Computed values

* NbW2Al (No. 123): HSE06 formation enthalpy 0.08 eV atom⁻¹
* Ta6WIr5 (No. 65): PBEsol formation enthalpy -0.41 eV atom⁻¹
* galena (PbS) (Fm-3m): GAM bulk modulus B 46 GPa; vs experiment: bulk modulus = 52.88 GPa (galena, 298 K)
* TiNbC (No. 164), (4,4) superlattice: MACE-MPA-0 (machine-learned potential) mean atomic volume 13.8 Å^3/atom